Boltzmann equation in r2SCAN+U run on NiWO4 [P2/c] finished: mean relative phonon linewidth at 300 K (r2SCAN+U) = 1.6 %
Boltzmann equation in r2SCAN+U run on ScMoO2 [C2/c] finished: mean relative phonon linewidth at 300 K (r2SCAN+U) = 1.0 %
Boltzmann equation in r2SCAN+U run on monoclinic Gd2MoO6 finished: mean relative phonon linewidth at 300 K (r2SCAN+U) = 2.4 %
Boltzmann equation in r2SCAN+U run on 4H-BaMnO3 [P6_3/mmc] finished: mean relative phonon linewidth at 300 K (r2SCAN+U) = 1.4 %
Boltzmann equation in r2SCAN+U run on Ca2Mn3O8 [C2/m], temperature: 300 finished: mean relative phonon linewidth at 300 K (r2SCAN+U) = 0.8 %, κ_C/(κ_P + κ_C) at T = 300 K (r2SCAN+U phonon BTE) = 1.76 %
Boltzmann equation in r2SCAN+U run on LiNiSnO4 [Imma], temperature: 300 finished: mean relative phonon linewidth at 300 K (r2SCAN+U) = 2.5 %, κ_C/(κ_P + κ_C) at T = 300 K (r2SCAN+U phonon BTE) = 3.31 %
Boltzmann equation in r2SCAN+U run on Mg4VO5 [R-3m], temperature: 300 finished: mean relative phonon linewidth at 300 K (r2SCAN+U) = 0.7 %, κ_C/(κ_P + κ_C) at T = 300 K (r2SCAN+U phonon BTE) = 1.93 %